Calculated properties

gaseous Al(CF3) (name: (trifluoromethyl)aluminium) was studied in binary-encounter-Bethe (BEB) theory on G0W0 levels//ωB97X-D3(BJ) (remark: this method missed its lab check), where its peak total electron-impact ionisation cross-section equals 8.23 Å². A S substitutional on N in beta-silicon nitride (1 × 10²⁰ cm⁻³ defects of charge -1 at the N(2c) site on the C3 axis, excluding scattering by free carriers) was studied in PBEsol (partly with r2SCAN force constants) + T-matrix and Boltzmann transport (remark: the same calculation in r2SCAN missed its lab check on dopants that give free carriers; this method makes the pure crystal's conductivity far too high), where its average phonon-defect scattering rate at 2 THz due to the mass difference only equals 0.068 ns⁻¹, its average phonon-defect scattering rate at 3 THz due to the mass difference only equals 0.44 ns⁻¹, its average phonon-defect scattering rate at 4 THz due to the mass difference only equals 1.0 ns⁻¹, its average phonon-defect scattering rate at 6 THz due to the mass difference only equals 14 ns⁻¹, its average phonon-defect scattering rate at 8 THz due to the mass difference only equals 39 ns⁻¹ and its average phonon-defect scattering rate at 12 THz due to the mass difference only equals 27 ns⁻¹. Within r2SCAN ΔSCF on r2SCAN+rVV10 geometries, a Cl atom (bonded to Al of the surface) of the adsorbed product of the step WCl5 → WCl4* + Cl* on clean Al(111) (adsorbed at a surface density of 0.91 × 10¹⁴ per cm²) (remark: its lab check passed, but had no case like this; the product may have lower forms) is found to have a binding energy of the Cl 2p3/2 photoemission line (zero at the Fermi level, calibrated using one measured line) of 197.99 eV. Within RPBE//r2SCAN+rVV10, the reaction PH3(g) + CH3* → PH2* + CH4(g) (exchange with a surface group; the molecule's H atom bonds to the surface group's C atom, and the rest of the molecule stays on the surface) at a surface Ga atom on otherwise clean 2×2-reconstructed GaAs(111)A (with an H-terminated As neighbour, 1.66 nm² supercell) (remark: not checked against measurements) is found to have a binding energy before reaction (negative if bound) of -0.11 eV, a reaction energy ΔE, separated reactants → separated products of -0.72 eV, a ΔE_rxn from the separated reactants to the adsorbed products, prior to desorption of -0.62 eV and a desorption energy of the gaseous product of -0.10 eV. A C atom (in C7H15N2, which has no bond to the surface; bonded to 3 H and C; one of 2 alike) of reacted N,N'-dimethyl-2,4-pentanediimine (enamine) (turned into C7H15N2 (with H from the slab, with no bond to the surface)) on α-cristobalite SiO2(101) with 4.9 single silanols per nm² (coverage 0.61 per nm²) was studied in HSE06 ΔSCF on r2SCAN+rVV10 geometries (remark: not checked against measurements; other products may be lower), where its core-level C 1s binding-energy shift (relative to C bonded to 3 H and C in gaseous Hnacnac, a mean over 2 such atoms) equals 0.71 eV. Within TASK, near-interfacial O_i defect in an a-HfO2/a-InGa3Zn2O8 stack (0.1 Å from interface 2 inside amorphous HfO2, coordinated by 1 Hf + 2 O in the +2 charge state and by 2 Hf + 1 In in the -2 state) (remark: one site in one model; a metastable level in HSE06; the glass itself may hold the carrier; not converged with the cell's size; the same calculation in HSE06 missed its lab check) is found to have a -1/-2 CTL referenced to the VBM of amorphous InGa3Zn2O8 of 0.63 eV. the reaction Ru(cyclo[C(CHCH3)CHCHCHCHCH])(chd)* → Ru(chd)* + cyclo[C(CHCH3)CHCHCHCHCH]* on Ru(0001) (chd: 1,3-cyclohexadiene) was studied in harmonic transition-state theory on optB88-vdW//rev-vdW-DF2 (remark: the same calculation in rev-vdW-DF2 missed its lab check on barriers; the barrier may be too low, as DFT didn't follow the whole path), where its log10 of the reverse rate constant in s⁻¹ at 300 °C, per site at unit coverages equals 5.0. Within r2SCAN+rVV10, octafluorocyclobutane adsorbed on bare monoclinic HfO2(001) (coverage 0.95 per nm², intact) (remark: the surface is metastable, as it has a lower form; a bond of the surface opens) is found to have a closest bonding distance of adsorbate F to surface Hf of 2.39 Å, a largest change in C-F bond length on adsorption of 0.057 Å and a maximum change in C–C bond length upon adsorption of 0.011 Å. The F-Cl pair (F_O–Cl_O) in baddeleyite (zirconia) (charge +1, spin 1/2, on the O site with 3 Zr at a mean 2.09 Å and the O site with 3 Zr at a mean 2.09 Å, about C1 symmetry, nucleus: Zr with 5 O at 2.11 to 2.21 Å, 1 F at 2.30 Å and 1 Cl at 2.45 Å, with the most spin) was studied in r2SCAN on HSE06 geometries, where its Voronoi spin population of the atom equals 0.412 electrons. Within RPBE//r2SCAN+rVV10, the ligand transfer F* + Al(NMe2)3 → NMe2* + AlF(NMe2)2, which hands NMe2 to the added Al atom (originally bonded to 5 F) on AlF3/α-AlF3(01-12) with one AlF3 unit added (1.92 nm² slab cell) (remark: r2SCAN+rVV10 missed its lab check on barriers; a lower path may exist; no saddle was found; the barrier may be largely the molecule's release from another site; the product has a lower form) is found to have an activation energy Ea, referenced to the adsorbed state of 0.35 eV. The band of the symmetric N-C stretch of CH2 bonded to C and N (mixed with the N-Si stretch of SiH2 bonded to N and O; rock of CH3 bonded to C; the lower in wavenumber of 2 such; one mode per cell) at the reacting site before the step O-H* + O-SiH2(NEt2)* → (O)2SiH2* + HNEt2 (earlier: SiH2(NEt2)2 binds at O-H and loses NEt2 as HNEt2) on amorphous InGaZnO4 with 6.9 OH per nm² (1.2 nm² cell) was studied in PBEsol (remark: one small patch, and a learned potential made the glass), where its average length of the bonds undergoing the stretching vibration equals 1.470 Å. The reaction C-C + HBr → C-Br + H-C of one molecule with one C-C bond in a-C:H with 36 at.% H (modeled as C96H54) (a single C–C bond, 1.55 Å, chosen for a low product, whose attacked C has 1 H and 2 C nearest neighbours and whose leaving C has 1 H and 3 C at angles of 103°, 114° and 117° to it) was studied in r2SCAN+rVV10 (remark: the glass is a bond-switching model; the molecule splits at another bond first), where its ZPE correction to the reaction energy (from the gas-phase molecule and pristine glass) equals 0.15 eV. the aqueous oxidation of the Si-H bond of Si-H on the dimer of a nine-atom cage cut from Si(100) and capped with H (a cluster model of silicon) by H2O2 with F⁻ (extra explicit H2O: 3, etchant: 1 M and preassociated, oxidation: multistep) was studied in ωB97M-V/SMD//B3LYP-D4 (remark: this method missed its lab check; the change with temperature is unreliable), where its Δ‡G at 80 °C (greatest increase from the reactants or any preceding local minimum) equals 140.8 kJ mol⁻¹ and its per-bond log10 TST rate (rate in s⁻¹) for 1 M preassociated etchant at T = 80 °C equals -8.0. polar orthorhombic (Pca21) ZrO2 with Sn on 6.25% of the cation sites ((111) film at 0% biaxial strain, one quasi-random Zr30Sn2O64 cell, uniform polarization reversal through the tetragonal structure) was studied in HSE06 on r2SCAN+rVV10 geometries, where its theoretical bandgap (at the transition state) equals 5.53 eV. Within RPBE, a near-interface Ga dangling bond backed by three N, SiO2 on the polar faces of Al0.25Ga0.75N (0.6 Å into the Al0.25Ga0.75N from interface 1, the metal face, (0001), of Al0.25Ga0.75N against SiO2, total charge 0, reaction: Ga-H + H′2 → Ga-H′ + HH′) (remark: one path at one site in one model; not checked against measurements) is found to have an initial state (IS) energy with the noninteracting neutral passivated defect and H2 gas molecule as the reference of 0.52 eV and a relative energy of the final state (zero = neutral passivated site alone + H2 gas) of 0.52 eV. Nb on Ge's site in diamond-cubic Ge [Fd-3m] (at the measured lattice, charge -1, spin 1, about Td symmetry, nucleus: Ge with 4 Ge at 2.44 to 2.45 Å, 4.04 Å from the atom with the most spin, mean of 12 alike) was studied in r2SCAN on HSE06 geometries (remark: a mean over unlike nuclei or directions; the isotropic part lacks core polarization), where its ⁷³Ge isotropic HF parameter a equals -9.73 MHz and its ⁷³Ge anisotropic hf coupling A_aniso (A∥ = A_iso + 2A_aniso) equals -0.32 MHz.